## Sn₂GeSi₇ (space group Imm2, orthorhombic), point defect Ge_Si (q = 0) (site 4 of 7), pure-element reservoirs, 30-atom supercell
DFT-LDA results
remark: doubtful: it includes the strain energy of another functional's geometry
formation energy E_f: -0.03 eV

## MoSeTe (space group P63mc)
PET-OMAD-S+D3(BJ) (machine-learned potential) results
atomic volume: 20.6 Å³ per atom

## (001)-oriented theta-alumina surface, film thickness 16.3 Å
GGA-PBEsol results
remark: doubtful: it includes the strain energy of another functional's geometry
E_surf: 2.09 J/m2
measured: Al2O3 (phase not stated): mean surface energy = 0.905 J/m² (polycrystal)

## Ti4CN (space group F222)
GGA-PBE results
remark: doubtful: it includes the strain energy of another functional's geometry
ΔH_mix relative to Ti₂N (I41/amd) and Ti₂C (I41/amd): -9.248 meV per atom